| compound | case | theory | remark | result |
|---|---|---|---|---|
| low-density non-crystalline InGaZnO4 (mass density 5.24 g/cm³) | O atom (bonded to 1 In and 2 Ga; 2.55 Å from the defect) at an O vacancy with one H 2.1 Å away (charge -1; as H on metal; the missing O was bonded to 2 Ga and 1 Zn; the metals nearest to the vacant site are Ga at 1.4 Å, Ga at 1.4 Å, Zn at 1.9 Å, Ga at 3.8 Å and In at 3.8 Å) | HSE06 on r²SCAN geometries | such values missed their lab check; a learned potential made the glass; metals trap two of the electrons, and in HSE06 such forms are almost never as stable as charge +1 | C_Q(¹⁷O) 5.33 MHz |
| In-Ga-O in the amorphous phase (In:Ga at. ratio 1:2) | O atom (bonded to 3 Ga at 1.86 to 2.03 Å), non-defective cell, melt-quench realization 5 | r²SCAN | such values missed their lab check; a learned potential made the glass | C_Q(¹⁷O) 5.75 MHz; quadrupolar asymmetry 0.47 |